First-principles data

According to r2SCAN, monoclinic Sr5MgSeS5 [#8] has a static ε_r of 21.9.

At the PBEsol level, rhombohedral potassium silver yttrium chloride KAg2YCl6 [#148] shows a static ε_r of 7.7.

At the PBEsol level, K3F2Br [Immm] (+1.5% uniaxial strain along [100]) shows a static ε_r of 6.0.

According to PBEsol, hexagonal zinc indium gallium oxide Zn4InGaO7 [#194] (+1% [1-100] uniaxial strain) (remark: doubtful) has a static ε_r of 11.3.